When the second transition state in the aqueous cleavage of the Si-Cl bond of Si(SiH3)3-Cl (a cluster model of silicon after a halogen's etch) by HF (2 further explicit waters, etchant at 1 mol/L, associative path; at this point: Si-Cl breaks and H transfer) is calculated with ωB97M-V/SMD//B3LYP-D4, the Si-Cl Wiberg bond order (bond to the leaving group) is 0.10, the partial charge on the central Si from IAO population analysis is 0.48 e and the IAO-derived partial atomic charge on the Cl being displaced is -0.80 e.